Calculated properties

With DD-r²SCAN, we obtain for Ta(i) in m-HfO2 (net magnetization 1 μB (q = +4), 0 μB (q = +3)) (remark: the spin is unsure; an unsure charge correction) a transition level (4+/3+) above Ev of 3.61 eV and a transition level (4+/3+) below Ec of 2.97 eV.